Computed values

Crystal; Case; Method; Remark; E_des of the etch product [eV]
fivefold site of ScF3(100); reaction Sc(THF)2* + 3 F* → Sc vacancy + ScF3(THF)2(g) at a top Sc atom (originally bonded to 5 F), surface area of 1.62 nm² per cell; RPBE//r²SCAN+rVV10; "not checked against measurements; a state may be metastable; includes a rearrangement of the surface; the vacancy's form may be peculiar to r2SCAN+rVV10"; 2.29
GaF3(01-12) (6-fold coordinated site); reaction Ga(Me2amd)* + 2 F* → Ga vacancy + GaF2(Me2amd)(g) (Me2amd = N,N'-dimethylacetamidinate) at a top Ga atom (originally bonded to 6 F), surface area of 2.01 nm² per cell; ωB97M-V//r²SCAN+rVV10; not checked against measurements; 5.28
unmodified α-Fe2O3(01-12) surface; reaction Fe(OCH3)3* + 3 H* (on O) → Fe vacancy holding 3 H + Fe(OCH3)3(g) at a top Fe atom (originally bonded to 5 O), surface area of 1.35 nm² per cell; RPBE//r²SCAN+rVV10; not checked against measurements; 1.36
fluorinated rutile SnO2(110), with 9.3 F per nm²; reaction Sn(NMe2)* + 3 F* → Sn vacancy + SnF3(NMe2)(g) at a top Sn atom (originally bonded to 5 O and 1 F), 1.29 nm² cell; r²SCAN+rVV10; "not checked against measurements; a ligand is more a radical than an anion; electrons also move or pair; its electronic state is in doubt; sensitive to the slab's thickness"; 6.42
bare bixbyite-type Y2O3(111); reaction Y(dmae)3* + 3 H* (on O) → Y vacancy holding 3 H + Y(dmae)3(g) (dmae = 2-dimethylaminoethoxide) at a top Y atom (originally bonded to 5 O), surface area of 1.94 nm² per cell; HSE06-D3(BJ)//r²SCAN+rVV10; "not checked against measurements; a state may be metastable"; 6.97
6-fold site of α-AlF3(01-12); reaction Al(NMe3)* + 3 F* → Al vacancy + AlF3(NMe3)(g) at a top Al atom (originally bonded to 6 F), surface area of 1.92 nm² per cell; ωB97M-V//r²SCAN+rVV10; "not checked against measurements; a state may be metastable"; 5.18
fluorinated monoclinic HfO2(-111), with 18.3 F per nm²; "reaction Hf(NMe2)* + 3 F* → Hf vacancy + HfF3(NMe2)(g) at a top Hf atom (originally bonded to 6 F; already out on the surface, 6.3 Å from its lattice site), in a rebuilt form of the surface, 1.31 nm² cell"; r²SCAN+rVV10; "not checked against measurements; includes a rearrangement of the surface; the surface has many rebuilt forms, and lower ones may exist; the surface is metastable, as it has a lower form"; 2.95
(111) surface of CdF2; reaction Cd(OCH3)2* → Cd vacancy + Cd(OCH3)2(g) at a top Cd atom (originally bonded to 7 F), surface area of 1.50 nm² per cell; HSE06-D3(BJ)//r²SCAN+rVV10; "not checked against measurements; a state may be metastable"; 4.51
YF3(010) plus one YF3 unit; reaction YCl* + 2 F* → YF2Cl(g) at the added Y atom (originally bonded to 6 F), surface area of 1.66 nm² per cell; r²SCAN+rVV10; not checked against measurements; 3.46
bare α-Al2O3(0001); reaction AlCl3(en)* + 3 H* (on O) → Al vacancy holding 3 H + AlCl3(en)(g) (en = ethylenediamine) at a top Al atom (originally bonded to 3 O), 1.37 nm² cell; HSE06-D3(BJ)//r²SCAN+rVV10; "not checked against measurements; a state may be metastable"; 3.82
unpassivated MgO(100) surface; reaction MgCl2(en)* + 2 H* (on O) → Mg vacancy holding 2 H + MgCl2(en)(g) (en = ethylenediamine) at a top Mg atom (originally bonded to 5 O), surface area of 1.41 nm² per cell; ωB97M-V//r²SCAN+rVV10; "not checked against measurements; a state may be metastable"; 2.69
SnF4(001); reaction Sn(CF3COO)3* + F* → Sn vacancy + SnF(CF3COO)3(g) at a top Sn atom (originally bonded to 6 F), 1.65 nm² cell; ωB97M-V//r²SCAN+rVV10; "not checked against measurements; a state may be metastable"; 3.31
(110) surface of CoF2; reaction CoCl* + F* → Co vacancy + CoFCl(g) at a top Co atom (originally bonded to 5 F), surface area of 1.25 nm² per cell; rev-vdW-DF2//r²SCAN+rVV10; "not checked against measurements; its electronic state is in doubt"; 3.30
Ni(111) with an adatom; reaction NiCl2(PMe3)* → NiCl2(PMe3)(g) at the added Ni atom (originally bonded to 3 Ni), surface area of 1.30 nm² per cell; rev-vdW-DF2//r²SCAN+rVV10; "not checked against measurements; a state may be metastable; a structure isn't fully relaxed; another spin state is close in energy"; 2.98
β-ZrF4(100) bearing one additional ZrF4 unit; reaction Zr(CO)* + 4 F* → ZrF4(CO)(g) at the added Zr atom (originally bonded to 6 F), surface area of 1.54 nm² per cell; HSE06-D3(BJ)//r²SCAN+rVV10; not checked against measurements; 1.82